First-principles data

[HSE06] w-indium nitride, O in an interstitial position: distance from the O atom to its nearest neighbour, N (charge +2) = 1.24 Å, distance from the O atom to its nearest neighbour, N (charge +1) = 1.35 Å